{"compound": "Pt3O4", "space_group": "Pm-3n", "method": "DFT (r2SCAN)", "cell volume per atom [Å³/atom]": 12.5}
{"compound": "Bi1 Ga2 Sb1", "space_group": "P4̄m2", "system": "neutral V_{Bi} defect, 32-atom cell", "method": "DFT (r2SCAN)", "calculated HOMO-LUMO gap [eV]": 0.000}
{"compound": "Co4 Ga3 Hf2", "space_group": "C2/m", "system": "(110)-oriented surface, 11.1 Å film", "method": "DFT (r2SCAN)", "remark": "doubtful: the cells may be in different spin or electronic states, so their differences needn't come from the stated change", "N(E) within ~0.2 eV of E_F [states/eV per atom]": 0.371, "spin polarisation in the vicinity of the Fermi level [%]": 20.82}
{"compound": "Ti2MoAl5", "space_group": "P4/mmm", "system": "Nb substituting for Ti (site 2 of 2), 1 in 8", "method": "r²SCAN+SOC", "substitution energy E_sub [eV]": 0.26}
{"compound": "Br6 Ca1 Pb2", "system": "S_{Br} defect (next to 3 Pb) in a sheet, 1 in 18", "method": "HISS", "calculated widest DOS gap near the Fermi level E_F [eV]": 2.534, "calculated HOMO-LUMO gap [eV]": 1.570, "net μ_spin per cell [μ_B]": 1, "max. atomic spin moment m_s [μ_B]": 0.534}
{"compound": "Al4HfZr2C6", "space_group": "R-3m", "system": "neutral Al-on-Hf antisite, 52-atom cell, from the pure elements", "method": "optPBE-vdW", "remark": "doubtful: it includes the strain energy of another functional's geometry", "ΔE_f [eV]": 3.92}
{"compound": "In3 La5", "space_group": "I4/mcm", "system": "(101)-oriented surface, 11.0 Å film", "method": "DFT-PBEsol", "surface energy per unit area [J/m²]": 0.88}
{"compound": "wolframite-type InVO4", "space_group": "P2/c", "system": "P substituting for O (2-fold site), 3.12% P", "method": "hybrid DFT (HSE06)", "remark": "doubtful: the cells may differ in a second way, such as a distortion that only some of them made, so their differences needn't come from the stated change", "calculated widest DOS gap near the Fermi level E_F [eV]": 1.716, "calculated HOMO-LUMO gap [eV]": 1.716}
{"compound": "Fe5 Rh1", "space_group": "C2/m", "system": "(100)-oriented surface, 4.3 Å film", "method": "DFT-PBEsol", "calculated E_g [eV]": 0.00}
{"compound": "Pt2In3", "space_group": "P-3m1", "system": "Ni substituting for In (11-fold site), 1 in 18", "method": "hybrid DFT (HSE06)", "N(E) within ~0.4 eV of E_F [states/eV per atom]": 0.241}
{"compound": "Cd5 Hg1 Se6", "space_group": "Cm", "system": "Zn_{Cd} defect (site 4 of 5), 1 in 15", "method": "hybrid DFT (HSE06)", "calculated widest DOS gap near the Fermi level E_F [eV]": 1.229, "calculated HOMO-LUMO gap [eV]": 1.229}
{"compound": "Mo1 Ta3", "space_group": "Pmma", "method": "SCAN+rVV10", "N(E) within ~0.4 eV of E_F [states/eV per atom]": 0.938}